Simulation summary

We ran DFT-HSE06 on the BeCd2ZnS4 (11-20) surface in R3m (film 9.6 angstroms in thickness) and found that its ⟨dNN⟩ is 2.290 Å, its z_max − z_min of the slab's atomic positions is 8.728 Å and its minimum nearest-neighbour distance is 2.023 Å.
We ran DFT-PBEsol on a (100) slab of HfTa2Al2 (thickness ≈ 11 Å, indices referred to the ordered cell, Mg substituted for the outermost Al) and found that its ⟨dNN⟩ is 2.688 Å, its thickness between the outermost atoms is 9.803 Å and its shortest interatomic distance between a substituted site and the remainder of the film is 2.744 Å.
We ran HSE06+D3 on a sheet of CdI2 in P-3m1 (2 layers) and found that its ⟨dNN⟩ is 3.002 Å, its thickness between the outermost atoms is 10.44 Å and its average spacing between neighboring layers is 7.025 Å.
We ran DFT-HSE06 on the KGeVCl6 (11-20) surface in P312 (film 6.5 angstroms in thickness) and found that its ⟨dNN⟩ is 2.387 Å, its z_max − z_min of the slab's atomic positions is 5.243 Å and its minimum nearest-neighbour distance is 2.228 Å.
We ran DFT-PBEsol on a (11-20) slab of WMoGe2 (≈10 Å thick, Ge → As substitution at the outermost Ge sites) and found that its ⟨dNN⟩ is 2.520 Å, its thickness between the outermost atoms is 8.739 Å and its shortest interatomic distance between a substituted site and the remainder of the film is 2.555 Å.
We ran DFT-r2SCAN on the La3Cu4P4O2 (101) surface in I4/mmm (film 7.9 angstroms in thickness) and found that its ⟨dNN⟩ is 2.324 Å, its z_max − z_min of the slab's atomic positions is 7.510 Å and its minimum nearest-neighbour distance is 2.198 Å.
We ran DFT-PBEsol on a (110) slab of Sr2MgZn (thickness ≈ 14 Å, indices referred to the ordered cell, Hg substituted for the outermost Zn) and found that its ⟨dNN⟩ is 3.338 Å, its thickness between the outermost atoms is 11.17 Å and its shortest interatomic distance between a substituted site and the remainder of the film is 3.230 Å.
When a (110) slab of ErZn (≈7 Å thick, Er → Lu substitution at the outermost Er sites) is calculated with DFT-PBEsol, the ⟨dNN⟩ is 2.951 Å, the thickness between the outermost atoms is 4.793 Å and the shortest interatomic distance between a substituted site and the remainder of the film is 2.932 Å.
When the (100) surface of LuCuAs2 in P4/nmm (5.7 Å film) is calculated with DFT-r2SCAN, the ⟨dNN⟩ is 2.597 Å, the z_max − z_min of the slab's atomic positions is 4.392 Å and the minimum nearest-neighbour distance is 2.363 Å.
We ran DFT-r2SCAN on the MgY3Pd2CuAl2 (010) surface in Amm2 (film 12.3 angstroms in thickness) and found that its ⟨dNN⟩ is 2.740 Å, its z_max − z_min of the slab's atomic positions is 11.03 Å and its minimum nearest-neighbour distance is 2.552 Å.
We ran DFT-r2SCAN on the (110) surface of Mg2YAg in F-43m (12.4 Å film) and found that its ⟨dNN⟩ is 2.907 Å, its z_max − z_min of the slab's atomic positions is 12.09 Å and its minimum nearest-neighbour distance is 2.808 Å.
We ran DFT-PBEsol on the CuO2Br (11-20) surface in R-3m (film 7.9 angstroms in thickness) and found that its ⟨dNN⟩ is 1.932 Å, its z_max − z_min of the slab's atomic positions is 6.383 Å and its minimum nearest-neighbour distance is 1.857 Å.